ClF3 adsorbed on bare Pd(111), coverage 0.95 per nm², reacted: split into Cl (on Pd) and 3 × F (on Pd), 3 Cl-F bonds opened / vdW-DF2 / minimum Cl-Pd distance between adsorbate Cl and surface Pd: 2.51 Å